Computed values

HSE06 on r2SCAN geometries gives a Zn atom (bonded to 4 O at 1.92 to 2.11 Å) in amorphous InGaZnO4 of low density (5.24 g/cm³) (defect-free, quenched sample 4) (remark: such values missed their lab check; a learned potential made the glass) a ⁶⁷Zn NQCC (C_Q) of -19.1 MHz.